First-principles data

Task: estimate the r2SCAN+D3(BJ) result for a sheet of ZnSnO3 (two layers, turned 180°, O over a deeper O).
Answer: bilayer binding energy 0.357 J/m²